Simulation summary

ordered Mg0.75Cd0.25Te [P-43m], Zr on the Mg site (Zr(Mg)), ordered alloy
functional: DD-RSH-CAM
nearest-neighbor Zr-Te distance (charge state +2): 2.76 Å
Zr off-site displacement, q = +2: 0.01 Å
nearest-neighbor Zr-Te distance (charge state +1): 2.81 Å
Zr off-site displacement, q = +1: 0.01 Å
nearest-neighbor Zr-Te distance (charge state 0): 2.87 Å
Zr off-site displacement, q = 0: 0.00 Å